SevenNet-0 (machine-learned potential) predicts that F6NaU [#148] has a softest optical mode frequency at q = 0 (negative if unstable) of -75.15 cm⁻¹. PBEsol predicts that FeGeRhTi [#216] has a softest optical mode frequency at q = 0 (negative if unstable) of 183.2 cm⁻¹. PET-OMat-S (machine-learned potential) predicts that AsIn6Sb5 [#47] has a softest optical mode frequency at q = 0 (negative if unstable) of -54.39 cm⁻¹. SevenNet-0 (machine-learned potential) gives EuS4Ta [#15] a softest optical mode frequency at q = 0 (negative if unstable) of 44.22 cm⁻¹.